Relaxed structures from a DFT study of Rh on Pd's site at the 1/2⟨110⟩ edge dislocation in Pd (Fm-3m)

They can include metastable forms and reference structures, such as a clean host or a free molecule. Learned potentials proposed many of the starting structures, and made any amorphous part.

The defect in the dipole's cell (Pd743Rh), relaxed in PBEsol with the first 504 atoms held:
744
Lattice="42.7653 0 0 0.0709 26.8455 2.3746 0 0 9.4982" pbc="T T T"
Pd 19.952 1.072 0.744
Pd 17.099 1.223 0.717
Pd 42.672 1.163 0.729
Pd 2.759 1.301 0.702
Pd 5.615 1.403 0.681
Pd 8.49 1.445 0.675
Pd 11.375 1.429 0.677
Pd 14.242 1.353 0.69
Pd 28.56 7.422 0.691
Pd 31.296 7.415 0.692
Pd 34.032 7.45 0.688
Pd 25.825 7.469 0.686
Pd 36.768 7.527 0.678
Pd 23.094 7.56 0.677
Pd 17.703 7.836 0.699
Pd 2.09 7.926 0.721
Pd 34.149 0.783 0.792
Pd 36.985 0.884 0.775
Pd 39.826 1.018 0.753
Pd 15.075 7.994 0.783
Pd 4.701 8.055 0.832
Pd 12.482 8.064 0.921
Pd 9.889 8.043 1.013
Pd 7.291 8.064 0.969
Pd 1.243 3.424 1.444
Pd 15.761 3.484 1.424
Pd 4.111 3.552 1.403
Pd 7.01 3.616 1.367
Pd 9.948 3.619 1.358
Pd 12.875 3.589 1.381
Pd 29.904 2.946 1.537
Pd 27.099 2.981 1.532
Pd 32.707 2.965 1.535
Pd 35.514 3.035 1.523
Pd 24.288 3.066 1.517
Pd 38.33 3.146 1.502
Pd 21.464 3.19 1.493
Pd 18.623 3.336 1.463
Pd 41.16 3.28 1.475
Pd 32.646 9.678 1.485
Pd 35.349 9.732 1.488
Pd 38.043 9.832 1.492
Pd 19.187 10.027 1.525
Pd 40.721 9.968 1.505
Pd 0.616 10.122 1.538
Pd 16.535 10.191 1.566
Pd 3.267 10.27 1.586
Pd 5.924 10.349 1.65
Pd 13.882 10.313 1.624
Pd 37.923 16.639 1.573
Pd 40.577 16.795 1.613
Pd 0.483 16.94 1.633
Pd 3.171 17.056 1.639
Pd 5.872 17.128 1.643
Pd 11.281 17.143 1.644
Pd 13.982 17.092 1.639
Pd 8.577 17.154 1.645
Pd 11.226 10.348 1.686
Pd 8.577 10.352 1.699
Pd 8.475 5.786 1.98
Pd 11.438 5.781 2
Pd 14.426 5.729 2.107
Pd 5.493 5.775 2.059
Pd 39.642 5.413 2.242
Pd 20.17 5.457 2.229
Pd 42.453 5.544 2.21
Pd 17.334 5.599 2.187
Pd 2.546 5.68 2.16
Pd 25.754 5.236 2.28
Pd 28.529 5.183 2.29
Pd 31.3 5.176 2.292
Pd 34.073 5.216 2.284
Pd 22.97 5.331 2.259
Pd 36.852 5.298 2.267
Pd 36.66 12.037 2.307
Pd 39.332 12.167 2.324
Pd 41.996 12.32 2.348
Pd 4.317 26.004 2.342
Pd 12.827 26.043 2.337
Pd 7.152 26.075 2.332
Pd 9.99 26.089 2.332
Pd 1.894 12.47 2.375
Pd 15.253 12.525 2.39
Pd 4.564 12.58 2.404
Pd 7.238 12.622 2.434
Pd 9.909 12.623 2.443
Pd 12.581 12.602 2.422
Pd 39.099 18.989 2.442
Pd 4.473 19.346 2.444
Pd 7.209 19.397 2.438
Pd 9.945 19.406 2.438
Pd 12.681 19.374 2.441
Pd 35.701 25.475 2.435
Pd 38.553 25.603 2.409
Pd 41.402 25.748 2.385
Pd 1.48 25.888 2.362
Pd 15.665 25.943 2.352
Pd 41.786 19.131 2.461
Pd 1.74 19.254 2.455
Pd 9.933 1.444 3.05
Pd 21.734 7.62 3.048
Pd 38.132 7.58 3.047
Pd 40.849 7.706 3.042
Pd 38.405 0.949 3.139
Pd 18.526 1.148 3.105
Pd 41.248 1.09 3.115
Pd 1.333 1.235 3.09
Pd 15.671 1.293 3.078
Pd 4.186 1.359 3.065
Pd 7.05 1.432 3.051
Pd 12.811 1.399 3.056
Pd 27.192 7.44 3.064
Pd 29.928 7.414 3.066
Pd 32.664 7.428 3.065
Pd 24.458 7.51 3.056
Pd 35.4 7.484 3.058
Pd 0.767 7.849 3.065
Pd 19.036 7.759 3.056
Pd 16.382 7.917 3.107
Pd 3.401 8 3.143
Pd 37.971 14.367 3.131
Pd 32.732 0.751 3.17
Pd 35.567 0.828 3.159
Pd 13.777 8.047 3.224
Pd 40.634 14.519 3.158
Pd 0.533 14.671 3.181
Pd 3.207 14.797 3.197
Pd 13.942 14.833 3.203
Pd 5.89 14.87 3.212
Pd 8.575 14.893 3.223
Pd 11.259 14.882 3.219
Pd 3.027 21.535 3.233
Pd 5.805 21.612 3.218
Pd 8.577 21.646 3.212
Pd 11.348 21.633 3.215
Pd 14.124 21.575 3.226
Pd 5.997 8.076 3.279
Pd 37.345 21.156 3.336
Pd 40.196 21.293 3.289
Pd 0.238 21.423 3.258
Pd 8.589 8.047 3.383
Pd 11.187 8.053 3.356
Pd 8.476 3.621 3.733
Pd 11.417 3.611 3.74
Pd 17.194 3.412 3.819
Pd 42.581 3.352 3.835
Pd 2.674 3.493 3.799
Pd 14.322 3.546 3.776
Pd 5.555 3.595 3.758
Pd 31.305 2.949 3.912
Pd 25.695 3.018 3.901
Pd 28.502 2.957 3.91
Pd 34.11 2.994 3.905
Pd 22.878 3.124 3.88
Pd 36.921 3.086 3.888
Pd 39.743 3.211 3.863
Pd 20.046 3.261 3.853
Pd 33.998 9.699 3.861
Pd 36.698 9.776 3.864
Pd 39.384 9.897 3.871
Pd 42.053 10.044 3.894
Pd 17.86 10.109 3.918
Pd 1.941 10.2 3.935
Pd 4.595 10.321 3.991
Pd 12.553 10.34 4.032
Pd 15.209 10.262 3.968
Pd 39.249 16.718 3.97
Pd 41.91 16.87 4
Pd 1.825 17.003 4.012
Pd 4.52 17.098 4.015
Pd 7.224 17.146 4.019
Pd 12.632 17.124 4.016
Pd 9.929 17.153 4.02
Pd 41.49 23.557 4.024
Pd 1.553 23.69 3.998
Pd 15.594 23.741 3.99
Pd 4.367 23.796 3.978
Pd 12.782 23.831 3.973
Pd 7.174 23.86 3.968
Pd 9.977 23.872 3.967
Pd 9.901 10.349 4.076
Pd 7.252 10.355 4.055
Pd 38.644 23.414 4.054
Pd 6.989 5.788 4.382
Pd 9.954 5.783 4.352
Pd 12.933 5.767 4.423
Pd 4.006 5.738 4.491
Pd 15.892 5.67 4.529
Pd 24.363 5.279 4.645
Pd 21.572 5.391 4.62
Pd 38.245 5.352 4.63
Pd 18.758 5.527 4.585
Pd 41.043 5.477 4.601
Pd 1.108 5.613 4.563
Pd 27.142 5.204 4.661
Pd 29.914 5.174 4.666
Pd 32.686 5.19 4.664
Pd 35.461 5.252 4.652
Pd 35.319 11.989 4.675
Pd 37.998 12.097 4.69
Pd 40.665 12.242 4.71
Pd 0.562 12.397 4.736
Pd 42.824 25.82 4.747
Pd 17.086 25.878 4.738
Pd 2.899 25.951 4.726
Pd 5.735 26.046 4.71
Pd 14.246 25.999 4.718
Pd 8.571 26.089 4.706
Pd 11.409 26.073 4.708
Pd 3.228 12.533 4.763
Pd 16.587 12.46 4.75
Pd 5.901 12.609 4.794
Pd 8.574 12.625 4.817
Pd 11.244 12.617 4.81
Pd 13.917 12.572 4.78
Pd 37.772 18.913 4.79
Pd 40.437 19.062 4.831
Pd 0.378 19.195 4.834
Pd 3.105 19.305 4.824
Pd 14.048 19.342 4.819
Pd 5.841 19.377 4.815
Pd 8.577 19.406 4.812
Pd 11.313 19.395 4.813
Pd 37.128 25.535 4.797
Pd 39.978 25.675 4.771
Pd 5.615 1.403 5.43
Pd 8.49 1.445 5.424
Pd 11.375 1.429 5.426
Pd 14.242 1.353 5.44
Pd 28.56 7.422 5.44
Pd 31.296 7.415 5.441
Pd 34.032 7.45 5.437
Pd 25.825 7.469 5.435
Pd 36.768 7.527 5.427
Pd 23.094 7.56 5.426
Pd 39.493 7.641 5.417
Pd 20.381 7.686 5.423
Pd 17.703 7.836 5.448
Pd 42.196 7.776 5.423
Pd 34.149 0.783 5.541
Pd 36.985 0.884 5.524
Pd 39.826 1.018 5.502
Pd 19.952 1.072 5.493
Pd 17.099 1.223 5.466
Pd 42.672 1.163 5.478
Pd 2.759 1.301 5.452
Pd 2.09 7.926 5.47
Pd 15.075 7.994 5.532
Pd 36.638 14.301 5.492
Pd 39.303 14.441 5.519
Pd 41.965 14.597 5.545
Pd 4.701 8.055 5.581
Pd 1.869 14.739 5.564
Pd 4.548 14.841 5.579
Pd 15.282 14.788 5.569
Pd 7.233 14.886 5.593
Pd 9.917 14.891 5.597
Pd 12.601 14.864 5.586
Pd 41.603 21.359 5.647
Pd 1.634 21.482 5.619
Pd 4.417 21.579 5.599
Pd 7.191 21.635 5.588
Pd 9.963 21.645 5.587
Pd 12.735 21.609 5.594
Pd 7.291 8.064 5.718
Pd 12.482 8.064 5.67
Pd 38.778 21.224 5.683
Pd 9.889 8.043 5.763
Pd 7.01 3.616 6.116
Pd 9.948 3.619 6.107
Pd 12.875 3.589 6.13
Pd 21.464 3.19 6.242
Pd 18.623 3.336 6.212
Pd 41.16 3.28 6.225
Pd 1.243 3.424 6.193
Pd 15.761 3.484 6.173
Pd 4.111 3.552 6.153
Pd 32.646 9.678 6.234
Pd 35.349 9.732 6.237
Pd 38.043 9.832 6.241
Pd 29.904 2.946 6.286
Pd 27.099 2.981 6.281
Pd 32.707 2.965 6.284
Pd 35.514 3.035 6.272
Pd 24.288 3.066 6.266
Pd 38.33 3.146 6.251
Pd 19.187 10.027 6.274
Pd 40.721 9.968 6.254
Pd 0.616 10.122 6.287
Pd 16.535 10.191 6.316
Pd 3.267 10.27 6.336
Pd 37.923 16.639 6.322
Pd 5.771 23.834 6.346
Pd 8.575 23.873 6.341
Pd 11.379 23.858 6.343
Pd 5.924 10.349 6.399
Pd 11.226 10.348 6.435
Pd 13.882 10.313 6.373
Pd 8.577 10.352 6.448
Pd 40.577 16.795 6.362
Pd 0.483 16.94 6.382
Pd 3.171 17.056 6.388
Pd 5.872 17.128 6.392
Pd 11.281 17.143 6.393
Pd 13.982 17.092 6.388
Pd 8.577 17.154 6.395
Pd 37.213 23.344 6.448
Pd 40.069 23.486 6.413
Pd 0.141 23.626 6.385
Pd 2.961 23.748 6.362
Pd 14.187 23.792 6.355
Pd 8.475 5.786 6.729
Pd 11.438 5.781 6.749
Pd 5.493 5.775 6.808
Pd 17.334 5.599 6.937
Pd 2.546 5.68 6.909
Pd 14.426 5.729 6.856
Pd 25.754 5.236 7.029
Pd 28.529 5.183 7.039
Pd 31.3 5.176 7.041
Pd 34.073 5.216 7.034
Pd 22.97 5.331 7.008
Pd 36.852 5.298 7.016
Pd 39.642 5.413 6.991
Pd 20.17 5.457 6.978
Pd 42.453 5.544 6.959
Pd 36.66 12.037 7.057
Pd 39.332 12.167 7.073
Pd 41.996 12.32 7.097
Pd 1.894 12.47 7.124
Pd 15.253 12.525 7.139
Pd 41.402 25.748 7.134
Pd 1.48 25.888 7.111
Pd 15.665 25.943 7.102
Pd 4.317 26.004 7.091
Pd 12.827 26.043 7.086
Pd 7.152 26.075 7.082
Pd 9.99 26.089 7.081
Pd 4.564 12.58 7.153
Pd 7.238 12.622 7.183
Pd 9.909 12.623 7.192
Pd 12.581 12.602 7.171
Pd 39.099 18.989 7.191
Pd 41.786 19.131 7.21
Pd 1.74 19.254 7.204
Pd 4.473 19.346 7.193
Pd 7.209 19.397 7.187
Pd 9.945 19.406 7.187
Pd 12.681 19.374 7.19
Pd 35.701 25.475 7.185
Pd 38.553 25.603 7.159
Pd 1.333 1.235 7.839
Pd 15.671 1.293 7.827
Pd 4.186 1.359 7.814
Pd 7.05 1.432 7.799
Pd 9.933 1.444 7.799
Pd 12.811 1.399 7.805
Pd 27.192 7.44 7.813
Pd 29.928 7.414 7.815
Pd 32.664 7.428 7.814
Pd 24.458 7.51 7.805
Pd 35.4 7.484 7.807
Pd 21.734 7.62 7.797
Pd 38.132 7.58 7.796
Pd 40.849 7.706 7.791
Pd 0.767 7.849 7.814
Pd 19.036 7.759 7.804
Pd 32.732 0.751 7.919
Pd 35.567 0.828 7.908
Pd 38.405 0.949 7.887
Pd 18.526 1.148 7.854
Pd 41.248 1.09 7.864
Pd 16.382 7.917 7.856
Pd 3.401 8 7.892
Pd 37.971 14.367 7.88
Pd 40.634 14.519 7.907
Pd 0.533 14.671 7.93
Pd 3.207 14.797 7.946
Pd 13.777 8.047 7.973
Pd 5.997 8.076 8.028
Pd 13.942 14.833 7.953
Pd 5.89 14.87 7.961
Pd 8.575 14.893 7.972
Pd 11.259 14.883 7.968
Pd 40.196 21.293 8.038
Pd 0.238 21.423 8.007
Pd 3.027 21.535 7.982
Pd 5.805 21.612 7.967
Pd 8.577 21.646 7.961
Pd 11.348 21.633 7.964
Pd 14.124 21.575 7.975
Pd 8.589 8.047 8.132
Pd 11.187 8.053 8.105
Pd 37.345 21.156 8.085
Pd 2.674 3.493 8.548
Pd 14.322 3.546 8.525
Pd 5.555 3.595 8.507
Pd 8.476 3.621 8.482
Pd 11.417 3.611 8.489
Pd 22.878 3.124 8.629
Pd 36.921 3.086 8.637
Pd 39.743 3.211 8.612
Pd 20.046 3.261 8.602
Pd 17.194 3.412 8.568
Pd 42.581 3.352 8.584
Pd 33.998 9.699 8.61
Pd 36.698 9.776 8.613
Pd 39.384 9.897 8.62
Pd 42.053 10.044 8.642
Pd 31.305 2.949 8.66
Pd 25.695 3.018 8.65
Pd 28.502 2.957 8.659
Pd 34.11 2.994 8.654
Pd 17.86 10.109 8.667
Pd 1.941 10.2 8.684
Pd 4.595 10.321 8.74
Pd 15.209 10.262 8.717
Pd 39.249 16.718 8.719
Pd 41.91 16.87 8.749
Pd 1.553 23.69 8.748
Pd 15.594 23.741 8.739
Pd 4.367 23.796 8.727
Pd 12.782 23.831 8.722
Pd 7.174 23.86 8.717
Pd 9.977 23.872 8.716
Pd 9.901 10.349 8.825
Pd 12.553 10.34 8.781
Pd 7.252 10.355 8.804
Pd 1.825 17.003 8.761
Pd 4.52 17.098 8.764
Pd 7.224 17.146 8.768
Pd 12.632 17.124 8.765
Pd 9.929 17.153 8.769
Pd 38.644 23.414 8.804
Pd 41.49 23.557 8.773
Pd 6.989 5.788 9.131
Pd 9.954 5.783 9.101
Pd 4.006 5.738 9.24
Pd 12.933 5.767 9.172
Pd 18.758 5.527 9.334
Pd 1.108 5.613 9.312
Pd 15.892 5.67 9.278
Pd 27.142 5.204 9.41
Pd 29.914 5.174 9.415
Pd 32.686 5.19 9.413
Pd 24.363 5.279 9.394
Pd 35.461 5.252 9.401
Pd 21.572 5.391 9.368
Pd 38.245 5.352 9.379
Pd 41.043 5.477 9.35
Pd 35.319 11.989 9.424
Pd 37.998 12.097 9.438
Pd 40.665 12.242 9.459
Pd 0.562 12.397 9.485
Pd 3.228 12.533 9.512
Pd 16.587 12.46 9.499
Pd 5.901 12.609 9.543
Pd 13.917 12.572 9.529
Pd 37.772 18.913 9.539
Pd 37.128 25.535 9.546
Pd 39.978 25.675 9.52
Pd 42.824 25.82 9.496
Pd 17.086 25.878 9.487
Pd 2.899 25.951 9.474
Pd 5.735 26.046 9.459
Pd 14.246 25.999 9.467
Pd 8.571 26.089 9.455
Pd 11.409 26.073 9.457
Pd 8.574 12.625 9.566
Pd 11.244 12.617 9.559
Pd 40.437 19.062 9.58
Pd 0.378 19.195 9.583
Pd 3.105 19.305 9.573
Pd 14.048 19.342 9.568
Pd 5.841 19.377 9.564
Pd 8.577 19.406 9.561
Pd 11.313 19.395 9.562
Pd 39.493 7.641 10.166
Pd 20.381 7.686 10.172
Pd 42.196 7.776 10.172
Pd 36.638 14.301 10.241
Pd 39.303 14.441 10.268
Pd 41.965 14.597 10.294
Pd 1.869 14.739 10.313
Pd 4.548 14.841 10.328
Pd 15.282 14.788 10.318
Pd 7.233 14.886 10.342
Pd 9.917 14.891 10.346
Pd 12.601 14.864 10.335
Pd 4.417 21.579 10.348
Pd 7.191 21.635 10.337
Pd 9.963 21.645 10.336
Pd 12.735 21.609 10.343
Pd 38.778 21.224 10.432
Pd 41.603 21.359 10.396
Pd 1.634 21.482 10.368
Pd 0.141 23.626 11.134
Pd 2.961 23.748 11.111
Pd 5.771 23.834 11.095
Pd 14.187 23.792 11.104
Pd 8.575 23.873 11.09
Pd 11.379 23.858 11.092
Pd 37.213 23.344 11.197
Pd 40.069 23.486 11.162
Pd 28.475 0.74 0.797
Pd 31.313 0.733 0.797
Pd 25.64 0.808 0.788
Pd 22.8 0.926 0.768
Pd 27.237 9.692 1.487
Pd 29.941 9.667 1.484
Pd 24.539 9.762 1.492
Pd 21.854 9.879 1.502
Pd 27.311 16.485 1.468
Pd 32.612 16.466 1.458
Pd 35.27 16.51 1.52
Pd 24.659 16.564 1.527
Pd 22.005 16.698 1.578
Pd 19.348 16.855 1.613
Pd 16.674 16.993 1.631
Pd 28.649 18.775 2.143
Pd 31.259 18.77 2.131
Pd 33.859 18.747 2.244
Pd 28.609 11.937 2.283
Pd 31.293 11.929 2.282
Pd 25.925 11.98 2.298
Pd 33.978 11.957 2.293
Pd 23.248 12.081 2.314
Pd 20.58 12.224 2.336
Rh 26.075 18.737 2.26
Pd 17.919 12.384 2.362
Pd 36.459 18.837 2.373
Pd 23.494 18.897 2.378
Pd 20.837 19.047 2.44
Pd 15.413 19.299 2.448
Pd 24.217 25.51 2.428
Pd 21.36 25.656 2.4
Pd 18.509 25.806 2.375
Pd 18.135 19.186 2.453
Pd 27.077 25.407 2.45
Pd 29.954 25.372 2.454
Pd 32.838 25.394 2.452
Pd 21.377 0.997 3.13
Pd 27.287 14.215 3.077
Pd 29.958 14.197 3.06
Pd 32.628 14.201 3.073
Pd 24.614 14.288 3.107
Pd 35.302 14.251 3.103
Pd 21.947 14.42 3.137
Pd 29.894 0.73 3.173
Pd 27.057 0.768 3.169
Pd 24.22 0.863 3.154
Pd 19.286 14.58 3.164
Pd 16.62 14.729 3.185
Pd 16.909 21.475 3.246
Pd 22.55 21.208 3.316
Pd 19.711 21.347 3.274
Pd 25.484 21.045 3.39
Pd 34.409 21.052 3.432
Pd 28.477 21.043 3.519
Pd 31.426 21.034 3.524
Pd 28.642 16.471 3.815
Pd 31.287 16.468 3.81
Pd 25.887 9.72 3.864
Pd 28.588 9.675 3.859
Pd 31.293 9.668 3.858
Pd 23.194 9.815 3.87
Pd 20.518 9.949 3.885
Pd 25.986 16.506 3.864
Pd 33.941 16.477 3.863
Pd 23.328 16.613 3.927
Pd 36.597 16.566 3.923
Pd 20.677 16.775 3.972
Pd 18.013 16.928 3.998
Pd 15.33 17.048 4.01
Pd 21.264 23.468 4.041
Pd 18.419 23.614 4.013
Pd 27.013 23.215 4.127
Pd 29.95 23.204 4.15
Pd 32.884 23.209 4.135
Pd 24.136 23.309 4.076
Pd 35.778 23.281 4.095
Pd 27.37 18.764 4.548
Pd 29.968 18.778 4.493
Pd 32.564 18.753 4.551
Pd 29.95 11.928 4.655
Pd 32.635 11.938 4.661
Pd 24.585 12.023 4.681
Pd 27.267 11.952 4.665
Pd 21.912 12.146 4.699
Pd 19.249 12.303 4.723
Pd 24.787 18.807 4.692
Pd 35.156 18.776 4.688
Pd 22.163 18.967 4.791
Pd 19.489 19.118 4.824
Pd 16.777 19.246 4.826
Pd 28.511 25.384 4.829
Pd 31.399 25.378 4.829
Pd 34.272 25.427 4.82
Pd 25.644 25.451 4.815
Pd 22.79 25.579 4.786
Pd 19.935 25.731 4.761
Pd 28.623 14.202 5.44
Pd 31.292 14.196 5.438
Pd 28.475 0.741 5.547
Pd 31.313 0.733 5.546
Pd 25.639 0.809 5.538
Pd 22.799 0.927 5.517
Pd 25.95 14.245 5.464
Pd 33.965 14.218 5.462
Pd 23.279 14.345 5.497
Pd 20.617 14.499 5.526
Pd 17.954 14.658 5.55
Pd 18.308 21.414 5.634
Pd 15.515 21.529 5.609
Pd 24.005 21.132 5.723
Pd 21.127 21.277 5.666
Pd 26.976 21.047 5.848
Pd 35.891 21.095 5.75
Pd 29.944 21.037 5.91
Pd 32.912 21.034 5.863
Pd 27.237 9.691 6.236
Pd 29.941 9.666 6.233
Pd 24.539 9.761 6.241
Pd 27.311 16.48 6.211
Pd 29.962 16.471 6.178
Pd 32.612 16.466 6.206
Pd 21.854 9.877 6.251
Pd 24.655 16.546 6.273
Pd 35.27 16.51 6.269
Pd 22.005 16.693 6.325
Pd 19.348 16.854 6.362
Pd 16.674 16.993 6.38
Pd 22.698 23.39 6.43
Pd 19.84 23.542 6.4
Pd 17.005 23.681 6.375
Pd 28.477 23.205 6.52
Pd 31.421 23.201 6.521
Pd 34.336 23.234 6.491
Pd 25.569 23.261 6.481
Pd 28.662 18.77 6.887
Pd 31.265 18.77 6.881
Pd 28.608 11.935 7.033
Pd 31.292 11.928 7.031
Pd 25.925 11.979 7.047
Pd 33.978 11.957 7.042
Pd 33.857 18.747 6.993
Pd 26.077 18.767 7.01
Pd 23.248 12.078 7.064
Pd 20.58 12.223 7.085
Pd 17.919 12.385 7.111
Pd 36.458 18.837 7.122
Pd 23.482 18.887 7.132
Pd 21.362 25.654 7.147
Pd 18.51 25.805 7.123
Pd 20.832 19.045 7.188
Pd 18.137 19.185 7.202
Pd 15.414 19.299 7.197
Pd 27.076 25.411 7.2
Pd 29.956 25.374 7.204
Pd 32.839 25.394 7.201
Pd 24.216 25.513 7.177
Pd 27.286 14.215 7.825
Pd 29.957 14.195 7.81
Pd 32.628 14.201 7.823
Pd 29.894 0.728 7.921
Pd 27.058 0.767 7.918
Pd 24.221 0.863 7.903
Pd 21.377 0.998 7.88
Pd 24.614 14.285 7.856
Pd 35.302 14.251 7.852
Pd 21.949 14.42 7.887
Pd 19.287 14.58 7.913
Pd 16.62 14.729 7.934
Pd 19.712 21.347 8.023
Pd 16.91 21.475 7.995
Pd 22.553 21.206 8.062
Pd 25.469 21.081 8.154
Pd 34.41 21.052 8.18
Pd 28.459 21.032 8.271
Pd 31.425 21.033 8.272
Pd 25.887 9.72 8.614
Pd 28.588 9.674 8.608
Pd 31.294 9.667 8.607
Pd 23.194 9.815 8.62
Pd 20.518 9.95 8.635
Pd 25.981 16.499 8.617
Pd 28.637 16.47 8.561
Pd 31.285 16.467 8.559
Pd 33.94 16.477 8.612
Pd 23.33 16.619 8.675
Pd 36.597 16.566 8.672
Pd 20.679 16.776 8.721
Pd 18.014 16.928 8.748
Pd 15.33 17.048 8.759
Pd 24.126 23.325 8.829
Pd 35.778 23.281 8.844
Pd 21.264 23.468 8.788
Pd 18.42 23.614 8.761
Pd 27.015 23.214 8.883
Pd 29.948 23.198 8.897
Pd 32.884 23.207 8.884
Pd 29.963 18.776 9.242
Pd 27.365 18.746 9.326
Pd 32.561 18.752 9.303
Pd 29.95 11.928 9.404
Pd 32.635 11.938 9.41
Pd 24.585 12.025 9.431
Pd 27.267 11.953 9.414
Pd 21.913 12.149 9.449
Pd 35.155 18.776 9.437
Pd 19.249 12.304 9.472
Pd 24.783 18.824 9.468
Pd 22.158 18.97 9.541
Pd 22.788 25.583 9.537
Pd 19.935 25.731 9.51
Pd 19.488 19.119 9.575
Pd 16.777 19.246 9.575
Pd 28.513 25.381 9.578
Pd 31.399 25.376 9.578
Pd 34.272 25.426 9.57
Pd 25.646 25.453 9.565
Pd 25.95 14.244 10.216
Pd 28.621 14.207 10.19
Pd 31.291 14.196 10.187
Pd 33.965 14.218 10.211
Pd 23.283 14.357 10.249
Pd 20.619 14.501 10.275
Pd 17.955 14.658 10.299
Pd 21.123 21.28 10.415
Pd 18.307 21.414 10.382
Pd 15.515 21.529 10.358
Pd 23.987 21.149 10.471
Pd 35.891 21.095 10.5
Pd 26.956 21.015 10.61
Pd 32.914 21.034 10.612
Pd 29.951 21.035 10.655
Pd 29.963 16.473 10.927
Pd 19.838 23.544 11.15
Pd 17.005 23.681 11.124
Pd 34.336 23.234 11.24
Pd 25.57 23.257 11.229
Pd 22.69 23.397 11.184
Pd 28.473 23.196 11.263
Pd 31.42 23.2 11.269
